formula, symmetry, case, expt., theory, remark, result
InGaScAlO6, R3, -, -, SevenNet-l3i5 (machine-learned potential), -, E_form -2.4 eV per atom
P2Pb2S7(001) slab, "C2, no. 5", 14.6 Å thick film, -, HSE06@PBE, -, computed bandgap 2.6 eV
AuInSe2, R3m, "sheet, 2 layers", -, LDA, -, computed bandgap 0.0 eV
Mo4Ti(110) slab, "I4/m, no. 87", 10.0 Å thick film, -, PET-OMat-S (machine-learned potential), -, γ_surf 3.1 J/m^2
zinc-blende AlAs, F-43m, "(110) surface, 6.0 Å film", AlAs (F-43m): ionisation energy 6 eV, RPBE, -, E_vac − E_VBM 5.3 eV
NV(110) slab, "F-43m, no. 216", 7.7 Å thick film, -, MACE-MPA-0 (machine-learned potential), -, γ_surf 1.2 J/m^2
LaNaO2(110) slab, "I41/amd, no. 141", 6.8 Å thick film, -, PBE, -, electron affinity χ 1.7 eV
α-MoNa2O4, -, "neutral sodium vacancy, vs. pure elements, 28 atoms/cell", -, PBEsol, -, E_f 5.0 eV
cubic K2PtBr6, Fm-3m, "(111) surface, 5.8 Å film", -, r2SCAN, -, electron affinity χ 4.7 eV
CdHgTe3Zn, "P1, no. 1", -, -, HSE06, doubtful: it includes the strain energy of another functional's geometry, enthalpy of mixing ΔH_mix from the Cc end members Cd2ZnTe3 and Hg2ZnTe3 0.718 meV/atom
SeTeZn2(11-20) slab, "P3m1, no. 156", 4.2 Å thick film, -, PBE+D3(BJ), -, E_vac − E_VBM 5.8 eV
BiI3-type Br3V, -, "sheet, 2-layer stack", -, optB88-vdW, -, largest on-site spin moment 1.985 μB